| formula | space group | system | theory | result |
|---|---|---|---|---|
| Hg₅Se₄Te | R3m | on the lattice of Cd5Se4Te | PBEsol | lowest zone-center optical phonon frequency (negative if imaginary) 14.39 cm-1 |
| Zn₃Hg₃Se₅Te | P3m1 | - | Stillinger-Weber (force field) | lowest zone-center optical phonon frequency (negative if imaginary) 23.39 cm-1 |
| ZrRuRhGa | F-43m | +2.25% shear strain between [110] and [001] | SevenNet-l3i5 (machine-learned potential) | lowest zone-center optical phonon frequency (negative if imaginary) 108.8 cm-1 |
| HfZrRuZn | I4/mmm | on the lattice of HfNbRuZn | r²SCAN | lowest zone-center optical phonon frequency (negative if imaginary) 102.0 cm-1 |
| WSi2 | P6422 | on the lattice of MnSi2 | SevenNet-0 (machine-learned potential) | lowest zone-center optical phonon frequency (negative if imaginary) 94.50 cm-1 |
| Hf4ZrRh | P4/mmm | - | PET-OMat-S (machine-learned potential) | lowest zone-center optical phonon frequency (negative if imaginary) 49.69 cm-1 |
| Ba₂CaZn₃O₃S₃ | R3 | -4.5% biaxial strain in the (0001) plane | PBEsol | lowest zone-center optical phonon frequency (negative if imaginary) 58.34 cm-1; mean clamped-ion dielectric constant 5.178; polarization-averaged long-wavelength refractive index 2.276; Δn (ne − no) -0.182 |
| AlNb₂C₂ | Immm | on the lattice of ZrNb2C2 | MACE-MPA-0 (machine-learned potential) | lowest zone-center optical phonon frequency (negative if imaginary) -156.6 cm-1 |
| ZnH₂CdO₂Cl₂ | P3m1 | - | PBEsol | lowest zone-center optical phonon frequency (negative if imaginary) 22.22 cm-1; mean clamped-ion dielectric constant 3.724; polarization-averaged long-wavelength refractive index 1.930; Δn (ne − no) -0.101 |
| Sr₂CuO₃ | Immm | +2.4% biaxial strain in the (001) plane | optB88-vdW | lowest zone-center optical phonon frequency (negative if imaginary) 117.7 cm-1 |
| MoWSe₂Te₂ | P3m1 | - | rVV10 | lowest zone-center optical phonon frequency (negative if imaginary) 22.34 cm-1 |
| CsPdH₃ | P6₃/mmc | - | HSE06 | lowest zone-center optical phonon frequency (negative if imaginary) -1167 cm-1 |